hybrid DFT (HSE06) gives AgInLaSr in P4mm a near-Fermi-level density of states (DOS, window half-width ≈ 0.2 eV) of 0.563 states/eV per atom.
PET-OMat-S (machine-learned potential) gives CaAu5Zn in I-4m2 a mean atomic volume of 19.5 A^3/atom.
r2SCAN+rVV10 predicts that CrCu2S4 in I-42m (pressure: 2 GPa) has a ΔV/V_0 of -5.401 %.
MACE-MPA-0+D3(BJ) (machine-learned potential) gives Sr2Au2MgO2Se2 in I4/mmm a bulk modulus K of 84 GPa.
DFT (PBEsol) gives CdC2N2Se2 in C2/c (remark: doubtful) a harmonic mean of the directional hole effective masses of 1.256 mₑ.
PET-OMat-S+D3(BJ) (machine-learned potential) gives BrCl2I3Y2 in P1 a Voigt–Reuss–Hill shear modulus of 4.30 GPa, a polycrystalline Young's modulus (Hill) of 11.29 GPa, an ω_max(Γ) of the simulation cell of 252.7 cm⁻¹, a ΔE_mix vs. C2/m YClBr2 and C2/m YClI2 of 1.705 meV/atom and a Poisson's ratio (Voigt–Reuss–Hill average) of 0.312.
HSE12+SOC predicts that Sc2Sn in P6_3/mmc has a theoretical band gap E_g of 0.00 eV.
PET-OMAD-S (machine-learned potential) gives GeSi5 in P3m1 a formation energy per atom of 0.01 eV/atom.
hybrid DFT (HSE06) gives Li3SiF7 in Cm a theoretical direct band gap of 9.496 eV.
DFT (r2SCAN) predicts that Ag2S4SiSr in I222 (in the unit cell of BaAg2SiS4) has a minimum optical phonon frequency ω_min at the Γ point (imaginary modes negative) of 44.56 cm⁻¹, an average high-frequency dielectric constant of 5.487 and an orientationally averaged refractive index in the long-wavelength limit of 2.342.
SevenNet-0 (machine-learned potential) predicts that A15 Cr3Ir (remark: without LO-TO splitting) has an ω_max(Γ) of 223 cm⁻¹.
r2SCAN+rVV10+SOC predicts that MoTe4W in P-6m2 (superlattice with 1/1 periodicity) has a theoretical band gap E_g of 0.65 eV.